First-principles data

SnGeSi4 in Pm, Ga substituting for Si (site 4 of 8), 1 in 16; HSE06 (remark: doubtful: it includes the strain energy of another functional's geometry); substitution energy: 0.0 eV
Au1 O1 in C2/c; r2SCAN; electronic density of states near the Fermi level (within about 0.2 eV): 0.185 states/eV per atom
Al6 Cu1 Ti1 in P4/mmm, substitutional W on the Ti site (W$_{\mathrm{Ti}}$), 1 out of 4; AM05; electronic density of states near the Fermi level (within about 0.4 eV): 0.523 states/eV per atom
Ru1 Sb2 Sr1 in P4/nmm; r²SCAN+D3(BJ)-ATM; formation energy per atom: -0.6 eV atom⁻¹